{"compound": "MoHfTi₂C₄", "space_group": "P2/m", "method": "PBE", "formation energy [eV/atom]": -0.68}